Simulation summary

We ran DFT (r2SCAN) on tetragonal Ce$_{2}$Cu$_{2}$O$_{2}$TeSe (#99) and found that its depth of the opposite-spin VBM below the overall VBM is 0.75 eV and its width of the fully spin-polarized energy window above the CBM is 0.48 eV. When triclinic Cu$_{2}$SnV$_{3}$(PO$_{4}$)$_{6}$ (#1) is calculated with r2SCAN+U, the depth of the opposite-spin VBM below the overall VBM is 0.93 eV and the width of the fully spin-polarized energy window above the CBM is 1.40 eV. We ran DFT (r2SCAN) on cubic CrSbSe (#198) and found that its depth of the opposite-spin VBM below the overall VBM is 0.12 eV and its width of the fully spin-polarized energy window above the CBM is 0.57 eV. We ran r2SCAN+rVV10 on orthorhombic Cs$_{2}$KPtO$_{2}$ (#58) and found that its depth of the opposite-spin VBM below the overall VBM is 0.28 eV and its width of the fully spin-polarized energy window above the CBM is 1.20 eV. When rhombohedral TlV(SO$_{4}$)$_{2}$ (#148) is calculated with r2SCAN+U, the depth of the opposite-spin VBM below the overall VBM is 1.12 eV and the width of the fully spin-polarized energy window above the CBM is 1.30 eV. When rhombohedral Rb$_{3}$NpPu$_{3}$S$_{8}$ (#166) is calculated with r2SCAN+rVV10, the depth of the opposite-spin VBM below the overall VBM is 1.85 eV and the width of the fully spin-polarized energy window above the CBM is 0.90 eV. We ran r2SCAN+U on K2MgPuCl6 (P21/c) and found that its depth of the opposite-spin VBM below the overall VBM is 4.93 eV and its width of the fully spin-polarized energy window above the CBM is 0.26 eV. When triclinic C$_{10}$H$_{32}$CuN$_{2}$O$_{14}$P$_{4}$ (#2) is calculated with r2SCAN+rVV10, the depth of the opposite-spin VBM below the overall VBM is 0.10 eV and the width of the fully spin-polarized energy window above the CBM is 3.45 eV. We ran r2SCAN+U on trigonal AcInPuO$_{6}$ (#163) and found that its depth of the opposite-spin VBM below the overall VBM is 0.66 eV and its width of the fully spin-polarized energy window above the CBM is 0.76 eV. We ran r2SCAN+U on triclinic Cr$_{4}$OF$_{11}$ (#1) and found that its depth of the opposite-spin VBM below the overall VBM is 2.05 eV and its width of the fully spin-polarized energy window above the CBM is 2.26 eV. We ran r2SCAN+U on monoclinic K$_{2}$NpSnCl$_{8}$ (#10) and found that its depth of the opposite-spin VBM below the overall VBM is 0.03 eV and its width of the fully spin-polarized energy window above the CBM is 0.74 eV. When trigonal NiNpMoO$_{6}$ (#163) is calculated with r2SCAN+U, the depth of the opposite-spin VBM below the overall VBM is 0.91 eV and the width of the fully spin-polarized energy window above the CBM is 0.62 eV. We ran r2SCAN+U on monoclinic Ba$_{2}$CuZnFe$_{2}$F$_{14}$ (#15) and found that its depth of the opposite-spin VBM below the overall VBM is 0.60 eV and its width of the fully spin-polarized energy window above the CBM is 0.11 eV. We ran r2SCAN+rVV10 on Rb3CeSc2Se6 (C2/m) and found that its depth of the opposite-spin VBM below the overall VBM is 1.39 eV and its width of the fully spin-polarized energy window above the CBM is 0.04 eV. We ran r2SCAN+U on NpMoO4 (Cmmm) and found that its depth of the opposite-spin VBM below the overall VBM is 2.01 eV and its width of the fully spin-polarized energy window above the CBM is 1.06 eV. When CaFeTeO6 (P-31c) is calculated with r2SCAN+U, the depth of the opposite-spin VBM below the overall VBM is 0.77 eV and the width of the fully spin-polarized energy window above the CBM is 1.26 eV.